## Cl₄HNa₅ (I4/mmm), (100) surface, 7.8-Å-thick slab
HSE06 results
γ_surf: 0.3 J m⁻²

## BaAgZn2 (R3m), (11-20) surface, 4.5 Å film
r2SCAN results
γ_surf: 0.7 J m⁻²

## BiBrO₂Sr (P2₁/m), (010) surface, 4.2-Å-thick slab
r2SCAN results
γ_surf: 0.5 J m⁻²

## CuV₃ (Cmmm), (100) surface, 9.2-Å-thick slab
optPBE-vdW results
remark: doubtful: it includes the strain energy of another functional's geometry
γ_surf: 2.5 J m⁻²